Compound	Symmetry	Method	Remark	ΔH$_{mix}$ relative to Bi$_{2}$S$_{2}$Te (R3m) and Sb$_{2}$S$_{2}$Te (R3m) [meV/atom]
BiSb$_{3}$S$_{4}$Te$_{2}$	#8	GAM	doubtful: it includes the strain energy of another functional's geometry	-16.44